Computed values

dried amorphous SiO2, with strained, exposed Si and 1.4 free OH per nm², C atom (in C9H24N3Zr; bonded to 2 H, N and C; C-N 1.47 Å, C-C 1.53 Å) of reacted Zr(NEtMe)4 (split into C9H24N3Zr (on O and Si) and C3H8N (on Si)), coverage 0.69 per nm² by r2SCAN+rVV10 (remark: one small patch, and a learned potential made the glass; the surface is metastable, as it has a lower form; other products may be lower) -> shortest bond length C-H 1.09 Å, longest bond length C-H 1.10 Å, height above the adsorbate-free surface's top heavy atom 2.6 Å
amorphous Al2O3 with 7.2 OH per nm², C atom (bonded to 3 H and Al; one of 2 alike) of intact adsorbed AlMe2Cl, coverage 0.90 per nm² by r2SCAN+rVV10 (remark: one small patch, and a learned potential made the glass; the surface is metastable, as it has a lower form; a bond of the surface opens) -> shortest bond length C-H 1.09 Å, longest bond length C-H 1.10 Å, bond length C-Al 1.95 Å, height above the adsorbate-free surface's top heavy atom 2.4 Å